DFT results

Q: What does r2SCAN ΔSCF on HSE06 geometries give for an O atom (bonded to 1 Ga at 1.84 Å and 2 In at 2.12 to 2.21 Å; 5.7 Å into the amorphous In3GaZn2O8 from the interface) in a stack of a-HfO2/a-In3GaZn2O8 stack (remark: atoms' shifts narrowly missed their lab check; one small model of the interface)?
A: The O 1s chemical shift from the average binding energy in the bulk-like region of the amorphous In3GaZn2O8 is 0.08 eV.

Task: estimate the RPBE + defect scattering theory result for the carbon interstitial (C(i)) in CaSi2 [R-3m] (remark: not checked against measurements; a host atom left its site as it relaxed).
Answer: direction-averaged residual resistivity per atomic percent in the dilute limit 108 μΩ cm per at.%

Task: estimate the transition-state theory on optB88-vdW//r2SCAN+rVV10 result for the reaction Mo(NtBu)2(NMe2)2 → Mo(NtBu)(NMe2)2* + NtBu* (Mo(NtBu)2(NMe2)2 = bis(tert-butylimido)bis(dimethylamido)molybdenum) at a full inhibitor layer of bis(dimethylamino)dimethylsilane (bound by SiMe2(NMe2)2 → SiC6H17N2* + ½ H2; 2.0 per nm²), less one molecule per cell, on bare Mo(110) (1.54 nm² cell, gas at 10 Pa) (remark: not checked against measurements; an unconfirmed saddle; the inhibitors move aside, over an unknown barrier; the product can fall back, so it assumes a further step that takes 1 s; with estimated vibrations).
Answer: lg(r_net / s⁻¹) per site, competing pathways excluded, T = 150 °C 3.9, lg(r_net / s⁻¹) per site, competing pathways excluded, T = 250 °C -0.1 and lg(r_net / s⁻¹) per site, competing pathways excluded, T = 350 °C -3.2

Q: What does RPBE//rev-vdW-DF2 give for the surface reaction PtCl(CO)* → Pt(CO)* + Cl* on the Si-terminated PtSi(011) surface (axes b < a < c)?
A: The intrinsic activation energy of the surface step, from the adsorbed reactant is 0.05 eV.